Computed values

| compound | space group | case | theory | energy of formation [eV] |
|---|---|---|---|---|
| Sc2Rh6B | Fm-3m | neutral Rh vacancy, 36-atom cell, from the pure elements | PET-OMAD-S (machine-learned potential) | 1.96 |